{"formula": "MgLa2", "sg": "Cmcm", "case": "-0.5% biaxial strain in the (001) plane", "xc": "PBEsol", "remark": "without LO-TO splitting", "top zone-centre optical mode [1/cm]": 197}